First-principles data

r2SCAN+rVV10 run on (010)-oriented Ni3B surface [#62], without spin polarization finished: surface energy = 3.02 J/m²
r2SCAN+rVV10 run on (0001)-oriented Ba2MnNi2 surface [#164] finished: surface energy = 0.31 J/m²